First-principles data

Within r2SCAN+rVV10, aniline adsorbed on bare GaAs(110) (coverage 0.74 per nm², intact) is found to have a deformation energy of the adsorbate of 0.06 eV.